PBE0-D3(BJ) on r2SCAN+rVV10 geometries predicts that the reaction Si-CH3 + HCl → Si-Cl + CH4 of one molecule with one Si-CH3 bond in low-k organosilicate glass (SiCOH) with a 1:3 CH3:Si ratio (Si30C10O55H30 supercell) (one bond chosen for a low TS, 1.84 Å long, coordination 3 O + 1 C at the attacked Si and 3 H + 1 Si at the leaving C, angles to the bond at that C 110°, 111°, 112°) (remark: the glass is a bond-switching model) has a theoretical E_g(Γ) before the molecule arrives of 8.08 eV, a theoretical zone-center band gap of the supercell with the intact molecule next to the reaction site of 7.97 eV, a theoretical Γ-point band gap of the cell at the transition state of 6.75 eV and a theoretical cell bandgap at the Γ point after the reaction of 8.08 eV.
HISS gives oxygen vacancy near the a-HfO2/a-In3GaZn2O8 interface (with the Fermi level at the a-In3GaZn2O8 VBM and O2 molecules as reference state, 2.5 Å into a-In3GaZn2O8 from interface 1, bonds to 3 indium and 1 zinc) (remark: one site in one model; a lower structure may be missing; not checked against measurements) a defect formation energy in charge state +2 of -1.93 eV.
rev-vdW-DF2 predicts that a 5-atom Ir cluster on the bare α-Al2O3(0001) surface (lowest-energy structure found, unreacted with the surface) (remark: the same calculation in r2SCAN+rVV10 missed its lab check) has a per-atom dissociation energy of the supported cluster into isolated adatoms of 2.65 eV, an adatom detachment energy (one atom, final state an isolated adatom) of 3.24 eV, an excess energy per atom relative to the bulk metal of 2.72 eV, an average energy per atom needed to remove all atoms of the cluster from the surface to vacuum as free atoms of 4.99 eV and an energy to split into supported clusters of 3 and 2 atoms of 3.61 eV.
PW6B95-D3(BJ)//ωB97X-D3(BJ) gives the pre-reaction complex of the gas-phase reaction MoOF4 + Si(NH2)4 → Mo(NHSi(NH2)3)(OH)F4 (singlet; second reactant: a molecular model of an amino group; surface modeled: silicon nitride) (remark: not checked against measurements) an enthalpy at 298 K with respect to the infinitely separated reactants of -69.1 kJ mol⁻¹.
r2SCAN+rVV10 predicts that an F atom (bonded to In of the surface; F-surface In 2.15 Å) of reacted ClF3 (split into ClF2O (with O from the slab, on In) and F (on In)) on OH-terminated amorphous InGaZnO4 (6.9 OH nm⁻²) (adsorbed at an areal density of 0.86/nm²) (remark: one small patch, and a learned potential made the glass; the surface is metastable, as it has a lower form; other products may be lower) has a height relative to the topmost heavy atom of the surface before adsorption of 0.1 Å.
r2SCAN-D4//ωB97X-D3(BJ) predicts that the gas-phase ion-pair formation e⁻ + Si(NMe2)(OMe)3 → Si(NMe2)(OMe)2⁺ + OCH3⁻ + e⁻ (remark: not checked against measurements) has an E_th (thermochemical, 0 K) of 9.26 eV.
r2SCAN+rVV10 gives one HF molecule in low-density non-crystalline SiO2 (single-cell bottleneck, center-to-nearest-atom distance 2.9 Å in the pristine glass, closest approach 2.25 Å between H and O) (remark: not checked against measurements; the glass is a bond-switching model; a lower path may be missing) an overall permeation barrier along the optimal minimum-energy path (MEP) through the glass, referenced to the isolated gas species of -0.24 eV, a migration barrier from the lowest-energy site to the highest saddle point on the most favorable path through the glass of 0.24 eV and a zero-point energy (ZPE) correction to the energy barrier for permeation of 0.03 eV.
rev-vdW-DF2//r2SCAN+rVV10 predicts that AlMe3 adsorbed on bare Si(100), with buckled dimers (p(2×2)) (coverage 0.85 per nm², reacted: split into AlC2H6 (on Si) and CH3 (on Si), 1 Al-C bond opened) (remark: the same calculation in r2SCAN+rVV10 missed its lab check; counts from the monomer, though the vapour can be largely dimers) has an E_ads for reactive adsorption from the gas phase (negative if exothermic) of -2.58 eV.
r2SCAN+rVV10 predicts that rutile-phase TiO2 ((111) layer strained 50% of the way to a lattice match with RhO2, symmetry C2/m, ideal rutile parent-cell axes, a ≤ b) (remark: not checked against measurements; its symmetry isn't settled) has a length of lattice vector a of 4.558 Å, a unit-cell dimension b of 4.558 Å, a c of 2.965 Å, a V/Z of 30.79 Å³ and a greatest deviation of any interaxial angle from 90° of 0.7 deg.
ωB97X-D3(BJ) gives gaseous Zr(MeCp)2Me (name: methylbis(methylcyclopentadienyl)zirconium) a shortest centre–ligand Zr–C bond distance of 2.280 Å, a maximum Zr–C distance (central atom to ligand) of 2.524 Å, a C-Zr-MeCp angle of 110 degrees and a MeCp-Zr-MeCp angle of 140 degrees.
transition-state theory on HSE06-D3(BJ)//r2SCAN+rVV10 gives the reaction O-[C3H9Si]* + Zr(NMe2)4 → O-Zr(NMe2)3* + [C3H9Si]NMe2 (Zr(NMe2)4 = tetrakis(dimethylamido)zirconium) at a full inhibitor layer of (dimethylamino)trimethylsilane (bound by SiMe3(NMe2) + H* → SiC3H9* + C2H7N; 3.0 per nm²), less one molecule per cell, on hydroxylated monoclinic ZrO2(-111) facet bearing 4.5 bridging OH groups per square nanometer (supercell area 1.33 nm², p_gas = 10 Pa) (remark: not checked against measurements; from a constrained structure, not a true saddle; the top may be a constrained point on the way into the layer; with estimated vibrations) a log10(r_net / s⁻¹) per site at 150 °C, competing reactions neglected of -10.8, a log10(r_net / s⁻¹) per site at 250 °C, competing reactions neglected of -10.0 and a log10(r_net / s⁻¹) per site at 350 °C, competing reactions neglected of -9.3.
r2SCAN+rVV10 predicts that Ti(NMe2)4 adsorbed on bare cubic TaN(100), distorted (adsorbed as the whole molecule, 0.65 per square nanometre) (remark: partly dissociated, with a bond stretched by over 18%; the thin slab distorts; the surface is metastable, as it has a lower form) has a q_ads (Bader, net) of -0.58 e, a Δφ upon adsorption of -0.57 eV and a modulus of the adsorbate's Hirshfeld-projected spin magnetic moment of 0.60 Bohr magnetons.
GGA-PBEsol predicts that diffusion of Co-site Pd via Co vacancies in fluorite-type cobalt disilicide (path: the lowest for long-range travel) (remark: not checked against measurements) has an activation energy for migration under hydrostatic strain, volume change -1.5% of 2.465 eV, an activation energy for migration under hydrostatic strain, volume change +1.5% of 2.383 eV, a minimum hopping barrier among orientations at ε_biaxial = -2% in the (001) plane of 2.386 eV, a minimum hopping barrier among orientations at ε_biaxial = +2% in the (001) plane of 2.376 eV, an activation energy for migration in the most favorable orientation, uniaxially stressed along [100] to -1% strain of 2.425 eV and an activation energy for migration in the most favorable orientation, uniaxially stressed along [100] to +1% strain of 2.383 eV.
r2SCAN+rVV10//rev-vdW-DF2 predicts that the AlClI2 adsorbate on the Al/Ir-terminated IrAl(110) facet (remark: the same calculation in rev-vdW-DF2 missed its lab check) has an adsorption energy, with more negative values meaning stronger binding of -3.56 eV and an energy of formation from Al(s), HCl(g), HI(g) and H2(g) of -6.48 eV.
B2GP-PLYP-D3(BJ)//ωB97X-D3(BJ) gives the gas-phase dissociation Al(vinyl)2 → Al(vinyl) + C2H3 (remark: not checked against measurements) a D_0 of 2.29 eV.
transition-state theory with Eckart tunneling on PW6B95-D3(BJ)//ωB97X-D3(BJ) gives the gas-phase reaction MoH2Cp2 + Si(NH2)4 → MoH2(NHSi(NH2)3)Cp + CpH (second reactant: a molecular model of an amino group; surface modeled: silicon nitride) (remark: not checked against measurements; another of the model's groups binds in the highest saddle, which may lie too low) a log₁₀ of the rate coefficient in cm³ molecule⁻¹ s⁻¹ at 100 °C in the high-pressure limit of -38.8, a log₁₀ of the rate coefficient in cm³ molecule⁻¹ s⁻¹ at 200 °C in the high-pressure limit of -33.9, a log₁₀ of the rate coefficient in cm³ molecule⁻¹ s⁻¹ at 300 °C in the high-pressure limit of -30.7 and a log₁₀ of the rate coefficient in cm³ molecule⁻¹ s⁻¹ at 400 °C in the high-pressure limit of -28.4.
transition-state theory on optB88-vdW//r2SCAN+rVV10 predicts that HfCl4 adsorbed on a full inhibitor layer of bis(dimethylamino)dimethylsilane (bound by SiMe2(NMe2)2 → SiC6H17N2* + ½ H2; 2.0 per nm²), less one molecule per cell, on pristine Mo(110) (supercell area 1.54 nm², p_gas = 10 Pa) (remark: not checked against measurements; with estimated vibrations) has a lg θ_eq for molecular adsorption at 250 °C, with no reactions considered of 0.0.
HSE gives tetragonal (P42/nmc) Hf0.5Zr0.5O2 with La on 3.12% of the cation sites, Gd on 3.12% of the cation sites and compensating vacancies on 1.56% of the O sites (stress-free, one quasi-random Hf15Zr15LaGdO63 cell) (remark: not checked against measurements; the tetragonal cell is distorted, and is tetragonal only on average; the cell is held, and may deform if free) a mean electronic dielectric constant of 4.52.
r2SCAN+rVV10//rev-vdW-DF2 predicts that Ru(CO)2* dissociation into Ru(CO)* and CO* on Ru(0001) (remark: the same calculation in rev-vdW-DF2 missed its lab check) has an activation energy (E_a) relative to the adsorbed reactant state of 0.51 eV.
r2SCAN+rVV10 on r2SCAN geometries predicts that an extra In atom in amorphous SiO2 of low density (mean over cells' lowest sites) (remark: not checked against measurements; the glass is a bond-switching model) has a trap level E_t − E_v (+/0) of 4.79 eV.
HSE06 (relaxed in HSE06) gives one N atom replacing one O atom in amorphous In-Ga oxide (In:Ga atomic ratio 3:1) (at an O position whose bonds measured 1.84 and 1.98 Å to Ga and 2.24 and 2.43 Å to In before the defect was created) (remark: a learned potential made the glass; not checked against measurements, and a related check on crystals missed; the RPA puts such levels lower in energy; one site in one model) a trap depth E_c − E_t (+/-) of 0.31 eV.
CCSD(T)//ωB97X-D3(BJ) gives gas-phase InF2I fragmenting into InF2 and atomic iodine (remark: not checked against measurements) a D_0 of 2.59 eV.
B3LYP-D4/C-PCM gives the aqueous Si(OH)3-C(SiH3)3 + H3O⁺ acid hydrolysis reaction (Si–C cleavage, cluster model of SiC or SiCO) (3 additional explicit water molecules, 1 M etchant, associative mechanism) (remark: this method missed its lab check; probably too high, as the hydronium must stay beside the bond) a Gibbs free energy at 25 °C of the upper point relative to the lower point (points taken from the ωB97M-V barrier) of 184.3 kJ mol⁻¹.
r2SCAN-D4//ωB97X-D3(BJ) predicts that the gas-phase EI fragmentation As(CF3)3 + e⁻ → [As(CF3)2]⁺ (rearrangement ion) + CF3 + 2e⁻ (remark: not checked against measurements) has an E_th (thermochemical, 0 K) of 11.39 eV.